First-principles data

Crystal, Space group, Theory, Spin moment of Fe [μB], Spin moment of Co [μB]
Fe2CoGa, F-43m, LAK, 3.00, 1.86